Calculated properties

Within WC, Ba4TeSe3 [No. 229] (remark: doubtful: it includes the strain energy of another functional's geometry) is found to have a mixing energy relative to BaTe and BaSe in the Pm-3m structure of 27.23 meV/atom.
Ba4Te3Se [No. 229] was studied in r²SCAN (remark: doubtful: the cell and its end members may not have kept one structure), where its mixing energy relative to BaTe and BaSe in the Pm-3m structure equals 24.79 meV/atom.